First-principles data

Q: What does PBE0-D3(BJ) on r2SCAN+rVV10 geometries give for one HF molecule in amorphous GeS2 (at one cell's lowest site, centred 2.52 Å from the nearest atom of the undisturbed glass, closest contact H to S 1.92 Å) (remark: not checked against measurements; a learned potential made the glass)?
A: The solution energy (relative to the free gas, negative if bound) is -0.60 eV.